Computed values

BaIr$_{2}$Se$_{4}$ (P2/m) by r²SCAN+rVV10 => density 7.96 g/cm3, energy above the lowest-energy combination of other phases 131 meV/atom, cohesion energy 4.82 eV atom⁻¹
W$_{9}$Ir$_{9}$B$_{2}$ (Imm2) by PBE => density 19.76 g/cm3, energy above the lowest-energy combination of other phases 36 meV/atom, cohesion energy 8.00 eV atom⁻¹, total density of states (TDOS) at E$_{F}$ 0.47 per eV per atom
EuMgAu (Pnma) by PBE => density 8.21 g/cm3, energy above the lowest-energy combination of other phases -74 meV/atom, cohesion energy 2.82 eV atom⁻¹, total density of states (TDOS) at E$_{F}$ 0.88 per eV per atom
Yb$_{3}$Ga$_{4}$Al$_{5}$ (P4/mmm) by r2SCAN => density 7.01 g/cm3, energy above the lowest-energy combination of other phases 47 meV/atom, total density of states (TDOS) at E$_{F}$ 0.40 per eV per atom
MnGeTe$_{2}$ (R$\bar{3}$m) by r2SCAN => density 6.13 g/cm3, cohesion energy 3.15 eV atom⁻¹
uranium dodecaboride (Fm$\bar{3}$m) by PBE => density 5.91 g/cm3, energy above the lowest-energy combination of other phases -77 meV/atom, cohesion energy 6.52 eV atom⁻¹, total density of states (TDOS) at E$_{F}$ 0.37 per eV per atom [experimental value: density = 5.87 g/cm³ (X-ray density)]
Eu2PO3N (C2/m) by r²SCAN+rVV10 => density 7.10 g/cm3, energy above the lowest-energy combination of other phases 31 meV/atom, cohesion energy 5.72 eV atom⁻¹
Lu$_{2}$ZnPtO$_{6}$ (P2$_{1}$/c) by r2SCAN => density 10.42 g/cm3, energy above the lowest-energy combination of other phases 66 meV/atom, cohesion energy 5.74 eV atom⁻¹
La$_{2}$MnSiN$_{4}$ (P222$_{1}$) by r2SCAN => density 6.11 g/cm3, energy above the lowest-energy combination of other phases 236 meV/atom, cohesion energy 5.50 eV atom⁻¹
KMnF4 (P21/c) by r²SCAN+U => density 3.28 g/cm3, energy above the lowest-energy combination of other phases -17 meV/atom
intermetallic La3SmAl2 (P2_1/m) by r2SCAN => density 5.75 g/cm3, energy above the lowest-energy combination of other phases 26 meV/atom, total density of states (TDOS) at E$_{F}$ 0.79 per eV per atom
filled skutterudite LaFe$_{4}$P$_{12}$ by PBE => density 5.08 g/cm3, energy above the lowest-energy combination of other phases -30 meV/atom, cohesion energy 4.51 eV atom⁻¹, total density of states (TDOS) at E$_{F}$ 0.44 per eV per atom [experimental value: density = 5.08 g/cm³ (X-ray density, X-ray diffraction)]
Th$_{2}$ScH$_{6}$ (Immm) by r²SCAN+rVV10 => density 7.85 g/cm3, energy above the lowest-energy combination of other phases 29 meV/atom, cohesion energy 4.07 eV atom⁻¹, total density of states (TDOS) at E$_{F}$ 0.18 per eV per atom
SrCuAlS$_{3}$ (Cmcm) by r²SCAN+rVV10 => density 4.09 g/cm3, energy above the lowest-energy combination of other phases 135 meV/atom, cohesion energy 4.52 eV atom⁻¹
HgCoMn2Se4 (Pmn21) by r2SCAN => density 5.68 g/cm3, energy above the lowest-energy combination of other phases 12 meV/atom, cohesion energy 3.32 eV atom⁻¹
CaZrO$_{2}$ (P6$_{3}$/mmc) by PBE => density 5.32 g/cm3, energy above the lowest-energy combination of other phases 109 meV/atom, cohesion energy 6.29 eV atom⁻¹
KFeN (P4/nmm) by r²SCAN+rVV10 => density 3.06 g/cm3, cohesion energy 3.66 eV atom⁻¹, total density of states (TDOS) at E$_{F}$ 0.374 per eV per atom
NiBe$_{2}$ (I4/mmm) by r2SCAN => density 5.01 g/cm3, cohesion energy 4.40 eV atom⁻¹, total density of states (TDOS) at E$_{F}$ 0.293 per eV per atom
beryllium carbonate (P2$_{1}$3) by r2SCAN => density 1.47 g/cm3, energy above the lowest-energy combination of other phases 146 meV/atom, cohesion energy 5.90 eV atom⁻¹
Li$_{3}$Fe$_{5}$O$_{12}$ (R3) by r2SCAN => density 4.49 g/cm3, cohesion energy 4.69 eV atom⁻¹
β-silver metavanadate (Cm) by r2SCAN => density 5.51 g/cm3, energy above the lowest-energy combination of other phases -11 meV/atom, cohesion energy 5.07 eV atom⁻¹ [experimental value: AgVO3 (orthorhombic): density = 5200 kg/m³]
Hf$_{2}$Co$_{2}$SbAs (I$\bar{4}$2d) by r2SCAN => density 10.83 g/cm3, energy above the lowest-energy combination of other phases 28 meV/atom, cohesion energy 5.33 eV atom⁻¹
K$_{2}$VAsO$_{5}$ (P2$_{1}$/m) by r2SCAN => density 3.13 g/cm3, cohesion energy 4.75 eV atom⁻¹
Ag$_{5}$Pb$_{2}$O$_{6}$ (Cm) by r2SCAN => density 7.97 g/cm3, cohesion energy 3.30 eV atom⁻¹, total density of states (TDOS) at E$_{F}$ 0.084 per eV per atom
Nb$_{2}$BC (P$\bar{3}$m1) by r2SCAN => density 7.44 g/cm3, energy above the lowest-energy combination of other phases 137 meV/atom, cohesion energy 7.29 eV atom⁻¹, total density of states (TDOS) at E$_{F}$ 0.37 per eV per atom
TmBS$_{3}$ (P6$_{3}$/m) by HSE06 => density 4.16 g/cm3, energy above the lowest-energy combination of other phases 132 meV/atom
monoclinic lithium indium chloride (C2/m) by r2SCAN => density 2.72 g/cm3, energy above the lowest-energy combination of other phases 20 meV/atom, cohesion energy 3.27 eV atom⁻¹
bismuth(III) oxide (R32) by PBE => density 8.46 g/cm3, energy above the lowest-energy combination of other phases 155 meV/atom, cohesion energy 3.92 eV atom⁻¹ [experimental value: Bi2O3 (P21/c): cohesive energy = 1735.6 kJ/mol (298 K, standard enthalpy of atomisation); Bi2O3 (α, P21/c): density = 9.4 g/cm³ (X-ray density)]
Y$_{2}$MgAl$_{3}$ (R$\bar{3}$m) by r2SCAN => density 3.67 g/cm3, energy above the lowest-energy combination of other phases 24 meV/atom, cohesion energy 3.90 eV atom⁻¹, total density of states (TDOS) at E$_{F}$ 0.60 per eV per atom
Co$_{2}$Cr$_{3}$O$_{12}$ (C222) by r²SCAN+U => density 3.04 g/cm3, energy above the lowest-energy combination of other phases 167 meV/atom
ThCrH$_{8}$ (Amm2) by PBE => density 6.55 g/cm3, energy above the lowest-energy combination of other phases 41 meV/atom, cohesion energy 3.04 eV atom⁻¹, total density of states (TDOS) at E$_{F}$ 0.18 per eV per atom
BaAlBO$_{4}$ (P6$_{3}$) by r2SCAN => density 4.46 g/cm3, energy above the lowest-energy combination of other phases 29 meV/atom, cohesion energy 6.40 eV atom⁻¹